Computed values

defect complex V_O + 2 H near the heterointerface of an amorphous Al2O3 film on amorphous InGaZn4O7, 0.1 Å from interface 1 on the amorphous Al2O3 side by TASK (remark: one site in one model; shallow levels aren't counted; the passivant doesn't stay bonded at the defect) => stable charge with the Fermi level at the VBM of amorphous InGaZn4O7 4 e, stable charge with the Fermi level at the CBM of amorphous InGaZn4O7 2 e